DFT results

Mn2ZnGa (Fm-3m)
functional: DFT-r2SCAN
ΔEf: -0.16 eV atom⁻¹

chalcopyrite ZnSiP2, Co-on-Zn substitution (Co_Zn), 1-in-8 replacement
functional: DD-r²SCANH
computed widest gap in the density of states around EF: 1.495 eV
computed HOMO-LUMO gap: 1.495 eV
net spin magnetic moment per cell: 3 μ_B
largest on-site spin moment: 2.309 μ_B
experiment: undoped ZnSiP2 (chalcopyrite, I-42d): band gap 2.07 eV (pseudodirect)